Q: What does DFT (PBEsol) give for SrAu₂MgGe (No. 44)?
A: The volume is 21.7 Å³ per atom.